First-principles data

AlCl3 adsorbed on α-cristobalite SiO2(101) with 4.9 Si-H per nm², coverage 0.61 per nm², intact
functional: ωB97M-V//r2SCAN+rVV10
remark: not checked against measurements
adsorption energy relative to ½ Al₂Cl₆: -0.34 eV

nickel [Fm3̄m, #225], under (110)[11̄0] shear, all other stress components relaxed
functional: DFT (r2SCAN)
τ_true(γ = 19%): 9.03 GPa
τ_true(γ = 21%): 8.82 GPa
τ_true(γ = 24.5%): 6.58 GPa

wurtzite AlN co-doped with Be (12.5% of cation sites) and Ge (12.5% of cation sites), relaxed lattice parameters and positions (zero stress), one Al₃₆Be₆Ge₆N₄₈ SQS, no configurational averaging
functional: r2SCAN+rVV10
remark: not checked against measurements
a-axis lattice constant: 3.076 Å
lattice parameter c: 4.943 Å

AgCl(100) facet, reaction Ag* + Cl* + CH4(g) → Ag(CH3)* + HCl(g) at a top Ag atom (originally bonded to 4 Cl), periodic surface cell, 1.81 nm² in area
functional: rev-vdW-DF2//r2SCAN+rVV10
remark: not checked against measurements; includes a rearrangement of the surface; the whole slab distorted, so it may not be the real surface
ΔE of ligand uptake: 1.65 eV

β-phase Si₃N₄(0001) covered by 6.0 OH and 6.0 NH per nm², (1-ethyl-1,4-cyclohexadiene)(ethylbenzene)ruthenium adsorbed, 1.50 nm² supercell, gas pressure 10 Pa
functional: transition-state theory on rev-vdW-DF2//r2SCAN+rVV10
remark: not checked against measurements; the slab has a lower form
base-10 logarithm of the equilibrium fractional coverage of the intact adsorbate at 250 °C, without reactions: -8.2

a parallel bilayer of MoS2 in AbA AbA stacking, under a vertical pressure of 1 GPa, sites lettered from the bottom, anions in capitals
functional: r2SCAN+rVV10
remark: not checked against measurements
ΔH relative to AbA BcB: 100.12 meV per unit cell
interlayer spacing d (between the facing atomic planes): 3.565 Å

4H-SiC [P63mc], vacancy of C next to interstitial H, 4H polytype, charge +1, Cs symmetry
functional: PBEsol at r2SCAN's lattice
remark: may depend on the cell's size and k-points
shortest H–Si bond length at the defect: 1.581 Å

amorphous In-Ga-Zn-O (In:Ga:Zn = 3:1:2), O atom (bonded to 1 In, 1 Ga and 2 Zn; 3.65 Å from the defect) at interstitial H (charge -1; as a hydroxyl; nearest metals Zn at 2.4 Å, Zn at 2.4 Å, In at 2.6 Å, In at 2.7 Å and In at 2.9 Å)
functional: DFT (r2SCAN)
remark: not checked against measurements; a learned potential made the glass; the structure isn't a minimum in HSE06; it may ionize in a larger cell; metals trap two of the electrons, and in HSE06 such forms are almost never as stable as charge +1; includes a lasting rearrangement of the glass; without the cell's charged background, about 0.2 eV higher per unit of positive charge; with the core hole its sign may differ
O 1s BE shift (initial state only) vs. mean O BE of the defect-free film: -0.34 eV
O 1s binding energy shift without final-state effects, relative to the same atom in the absence of the defect: -0.18 eV

low-density amorphous InGaZnO₄ (4.75 g/cm³), O vacancy holding one H (charge 0; as H on metal; the missing O was bonded to 1 Ga and 3 Zn; nearest metals Ga at 1.6 Å, Zn at 1.8 Å, Zn at 2.2 Å, Zn at 3.7 Å and Zn at 3.8 Å)
functional: HSE06 on r2SCAN geometries
remark: not checked against measurements; a learned potential made the glass; this form is never the stable one in HSE06
rms EPR linewidth ΔB_rms (whole pattern, In, Ga and H hyperfine structure): 74.8 mT
square root of the second central moment of the full EPR spectrum due to In, Ga and H hyperfine interactions without the nucleus contributing most: 22.2 mT
spin-density participation ratio normalised to a cell of about 170 atoms: 0.033

Cu (111), bare, tetrakis(ethylmethylamido)hafnium adsorbed on a full inhibitor layer of 3-hexyne (bound by hexyne → C6H9* + ½ H2; 2.7 per nm²), 1.48 nm² supercell, gas pressure 10 Pa
functional: transition-state theory on r2SCAN+rVV10
remark: not checked against measurements; with estimated vibrations
base-10 logarithm of the equilibrium fractional coverage of the intact adsorbate at 250 °C, without reactions: -9.7

untwisted (0°) bilayer of SnSe₂ atop ZrSe₂ with the bottom-to-top stacking sequence AbC BcA, stacking listed bottom to top, anions in uppercase, layers strained to a common in-plane lattice constant
functional: DFT (LDA)
remark: not checked against measurements
E − E(AbC AbC): 32.65 meV per unit cell
interlayer spacing d (between the facing atomic planes): 2.943 Å
electrostatic potential jump from the vacuum below to the vacuum above: -118.0 mV
rigid-layer shear mode frequency: 11.2 cm⁻¹
rigid-layer LBM frequency: 31.2 cm⁻¹

MnBr₂ + O⁺ + 2e⁻ channel in the electron ionization of gas-phase MnOBr₂
functional: B2GP-PLYP-D3(BJ)//ωB97X-D3(BJ)
remark: not checked against measurements; the double hybrid and the other functionals disagree; spin-contaminated
thermochemical threshold at 0 K: 15.27 eV